calcium metatantalate (CaTa2O6) (space group No. 12) by GGA-PBEsol => m_e* 1.19 mₑ
InVO4 (space group Cmcm) by LDA (remark: doubtful: it includes the strain energy of another functional's geometry) => E_f -2.33 eV atom⁻¹
ordered Sr0.5Ca0.5AgAuSi2 (space group No. 21) by r²SCAN (remark: without LO-TO splitting) => highest optical phonon frequency at Γ 427 1/cm
Bi3O4Cl (space group No. 123), cell parameters taken from Bi3O4Br by HSE => theoretical E_g^dir 2.641 eV